DFT results

F substituting for O (site 2 of 3) in Sr2TiPbO6 (P21/c) (1 in 24) was studied in r²SCAN, where its substitution energy equals -1.12 eV. A Ni substitutional on Ge (site 1 of 2) in Y₈Ge₅Te (I-4, #82) (sublattice concentration 1/10) was studied in r2SCAN+rVV10, where its substitution energy equals 1.95 eV. A W substitutional on Si in B20 nickel monosilicide (sublattice concentration 1/16) was studied in SCAN+rVV10 (remark: doubtful: it includes the strain energy of another functional's geometry), where its substitution energy equals 1.10 eV. A Hg substitutional on Ga (next to 3 As and 1 Se) in Ga₅As₃Se₃ (Pmm2, #25) (sublattice concentration 1/30) was studied in HSE (remark: doubtful: the run may have ended in a false, metastable or unconverged electronic or spin state), where its substitution energy equals 1.91 eV. A C substitutional on N (site 3 of 3) in Hf₅NbN₆ (P-6m2, #187) (sublattice concentration 1/24) was studied in GGA-PBEsol, where its substitution energy equals 1.37 eV. A Br substitutional on O in Zr₃O (P6₃22, #182) (sublattice concentration 1/6) was studied in GGA-PBEsol, where its substitution energy equals 5.64 eV. Sb substituting for Ge in La2Ni4GeP3 (P-4m2) (1 in 4) was studied in MACE-MPA-0 (machine-learned potential), where its substitution energy equals 0.78 eV. Within r²SCAN, an In substitutional on Al (site 2 of 3) in Ti₄TaAl₅ (P4/mmm, #123) (sublattice concentration 1/20) is found to have a substitution energy of 0.74 eV. Within MACE-MPA-0 (machine-learned potential), a Hf substitutional on Ti (8-fold site) in Ti₆MoCo₅ (Immm, #71) (sublattice concentration 1/12) is found to have a substitution energy of 0.13 eV. Within PET-OMAD-S (machine-learned potential), a C substitutional on P (site 1 of 4) in ordered InP₀.₅As₀.₅ (R3m, #160) (sublattice concentration 1/12) is found to have a substitution energy of 3.10 eV. A N substitutional on S (next to 1 Hg and 3 Zn) in HgZnSSe (Cm, #8) (sublattice concentration 1/9) was studied in PET-OMat-S (machine-learned potential), where its substitution energy equals 3.03 eV. Cl at a substitutional site (site 3 of 4) in iodine (I) (C2, #5) (sublattice concentration 1/24) was studied in LDA (remark: doubtful: it includes the strain energy of another functional's geometry), where its substitution energy equals -0.37 eV. A Zn substitutional on Ag (site 3 of 3) in Ag₃Cu (P4/nmm, #129) (sublattice concentration 1/24) was studied in GGA-PBEsol, where its substitution energy equals -0.30 eV. Si substituting for As in CaPd2PAs (I4mm) (1 in 9) was studied in GGA-PBEsol, where its substitution energy equals -0.44 eV. Within HSE, Rh substituting for Co in Co2FeSi (Fm-3m) (1 in 16) (remark: doubtful: it includes the strain energy of another functional's geometry) is found to have a substitution energy of -0.61 eV. A Pd substitutional on Pt (site 2 of 2) in PtSi₃As₂ (P1, #1) (sublattice concentration 1/6) was studied in PET-OMAD-S (machine-learned potential), where its substitution energy equals 0.78 eV. A Hf substitutional on Nb (site 3 of 3) in TaNb₅Mo₆ (C2/m, #12) (sublattice concentration 1/10) was studied in SevenNet-l3i5 (machine-learned potential), where its substitution energy equals -0.07 eV. A Zr substitutional on Hf in HfNb₂Mo (F-43m, #216) (sublattice concentration 1/8) was studied in HSE (remark: doubtful: it includes the strain energy of another functional's geometry), where its substitution energy equals -0.04 eV. A Sc substitutional on Co in C15 TiCo₂ (sublattice concentration 1/16) was studied in PET-OMat-S (machine-learned potential), where its substitution energy equals 1.18 eV. Within HSE, a Sr substitutional on K in KAuS₃ (C2/c, #15) (sublattice concentration 1/6) (remark: doubtful: a missing or small moment may come from starting with too little spin, or none) is found to have a substitution energy of -0.22 eV. Within LDA, a Cd substitutional on In (site 3 of 3) in In₅Al₂As₇ (I-4m2, #119) (sublattice concentration 1/10) (remark: doubtful: it includes the strain energy of another functional's geometry) is found to have a substitution energy of 0.94 eV. Within r²SCAN, Nb substituting for Li in ferroelectric LiTaO3 (R3c) (1 in 8) is found to have a substitution energy of 3.45 eV. An Ir substitutional on Ga in zinc-blende gallium antimonide (F-43m, #216) (sublattice concentration 1/16) was studied in LDA (remark: doubtful: it includes the strain energy of another functional's geometry), where its substitution energy equals 1.71 eV. A Mn substitutional on Pd in Pt₂PdNi₆ (P4₂/mnm, #136) (sublattice concentration 1/4) was studied in r²SCAN, where its substitution energy equals -0.94 eV. A Nb substitutional on vanadium (8-fold site) in V₃Mn₄Si (R-3m, #166) (sublattice concentration 1/12) was studied in PET-OMat-S (machine-learned potential), where its substitution energy equals 0.84 eV. A B substitutional on S in LaCu₂Bi₂S₂O₄ (C2/m, #12) (sublattice concentration 1/8) was studied in r2SCAN+D3(BJ)-ATM, where its substitution energy equals 2.59 eV. Within vdW-DF3-opt2, Ag substituting for Sn in CaSn2Br6 (C2/m) (1 in 6) (remark: doubtful: it includes the strain energy of another functional's geometry) is found to have a substitution energy of 1.79 eV. Within GGA-PBEsol, a Zr substitutional on Nb in NbIr (P4/mmm, #123) (sublattice concentration 1/16) is found to have a substitution energy of -0.31 eV. Within GGA-PBEsol, a Cl substitutional on Te in IST (In₃SbTe₂) (C2/m, #12) (sublattice concentration 1/10) is found to have a substitution energy of -0.63 eV. Within HSE, Pd substituting for Pt (site 1 of 3) in Zr3Pt4 (R-3) (1 in 16) (remark: doubtful: it includes the strain energy of another functional's geometry) is found to have a substitution energy of 0.44 eV. Within HSE, an I substitutional on Te (site 1 of 3) in Sr₆SeTe₅ (C2/m, #12) (sublattice concentration 1/15) (remark: doubtful: it includes the strain energy of another functional's geometry) is found to have a substitution energy of 1.09 eV. A Ca substitutional on La in LaCuO₃ (Ama2, #40) (sublattice concentration 1/8) was studied in r²SCAN, where its substitution energy equals 3.94 eV.